Calculated properties

formula	system	theory	remark	result
nitrogen-on-oxygen substitutional defect in amorphous indium-gallium-zinc oxide (In:Ga:Zn molar ratio of 3:2:1)	at an O site originally bonded to Ga at 1.85 Å, Ga at 1.97 Å, In at 2.25 Å, In at 2.63 Å, Fermi level at the conduction band minimum, against ½N2 and ½O2	HSE06 (relaxed in HSE06)	a learned potential made the glass; not checked against measurements, and a related check on crystals missed; one site in one model	formation energy at charge +1 5.88 eV; formation energy at charge 0 4.59 eV
surface reaction HCl* + O* → OH* + Cl* on the Al-terminated Al$_{3}$Ti(110) surface	-	r²SCAN+rVV10//rev-vdW-DF2	the same calculation in rev-vdW-DF2 missed its lab check; a lower minimum lies just before the saddle; no saddle was found on the path; the top lies below the separated reactants or products	top of the proposed energy profile, referenced to the individually adsorbed reactants -0.13 eV